First-principles data

DFT-r2SCAN run on Ca2IrGa3 (space group P63/mmc) finished: density of states at the Fermi energy including spin-orbit interaction = 0.38 per eV per atom
DFT-r2SCAN run on Zn5Al4 (space group I4/mmm) finished: CIELAB lightness = 90, a* value = 0.00, b* (CIELAB color) = -7, CIELAB chroma = 7